With DFT-r2SCAN, we obtain for a ReRh/Al2O3 gate stack (remark: a learned potential made the glass; this method failed a lab check: effective work function on HfO₂) an effective work function of the metal on the dielectric of 4.63 eV.

With r2SCAN+rVV10 with HSE06 band edges, we obtain for BiF3(100)/InP(111)A, fit 2 a valence band discontinuity ΔEv (positive if higher in BiF3) of -3.41 eV.

Calculations on the (0001) surface plane of NiGeTeO6 (#149) with r2SCAN+U yield an E_vac − E_VBM of 7.23 eV.

With r2SCAN+rVV10 with HSE06 band edges, we obtain for the In(001)/ML phosphorene contact (remark: this method failed a lab check: a barrier's change between two contacts, against spectra) a barrier height ΦBn of 0.313 eV and a barrier height ΦBp of 1.20 eV.

With r2SCAN+rVV10 with HSE06 band edges, we obtain for Hf2N2S(01-11)/CaGe2O5(10-1) a valence band discontinuity ΔEv (positive if higher in Hf2N2S) of 2.93 eV and a conduction band discontinuity ΔEc (positive if higher in Hf2N2S) of 0.00518 eV.

With r2SCAN+rVV10 with HSE06 band edges, we obtain for CdZnTe2(112) [zincblende (110)]/SrBi2O4(100) a valence band discontinuity ΔEv (positive if higher in CdZnTe2) of 1.37 eV and a conduction band discontinuity ΔEc (positive if higher in CdZnTe2) of -0.638 eV.

With r2SCAN+rVV10 with HSE06 band edges, we obtain for the Mg(10-10)/ML MoSe2 contact (remark: this method failed a lab check: a barrier's change between two contacts, against spectra) a barrier height ΦBn of 0.494 eV and a barrier height ΦBp of 1.31 eV.

With DFT-r2SCAN, we obtain for the (01-12) surface of Cr2O3 (R-3c) a surface formation energy of 1.63 J/m2.

With r2SCAN+rVV10, we obtain for a Ca(111)/Sr2PdO3(001) stack a closest atomic contact across the interface of 2.16 Å and an interface dipole of 0.795 eV.

With r2SCAN+rVV10, we obtain for P4mm PbTiO3(100) on P63/m Sr3GaN3(10-11) a work per unit area to separate the interface into two free surfaces of 1.62 J/m2, a closest atomic contact across the interface of 1.80 Å and an interface dipole of 2.50 eV.

With r2SCAN+rVV10, we obtain for a Pt6Si5(001)/B6As(01-12) stack a closest atomic contact across the interface of 1.93 Å and an interface dipole of 0.168 eV.

Calculations on Cu2CdIn2Se5 (#20) with DFT-r2SCAN yield a bulk modulus K of 59 GPa.

With r2SCAN+rVV10, we obtain for Pm-3m SrMg(111) on P-3m1 TiS2(0001) a closest atomic contact across the interface of 2.49 Å and an interface dipole of -2.92 eV.

With r2SCAN+rVV10, we obtain for the interface between Os(0001) and La-terminated X1 oxyorthosilicate-structured La2SiO5(010) an interfacial distance of 2.09 Å.

Calculations on a ZrIr3(111)/Nb2O5(100) stack with r2SCAN+rVV10 yield a closest atomic contact across the interface of 2.06 Å and an interface dipole of -0.686 eV.

With r2SCAN+rVV10, we obtain for an AlN(11-20)/trigonal SiO2(10-10) stack a closest atomic contact across the interface of 1.74 Å.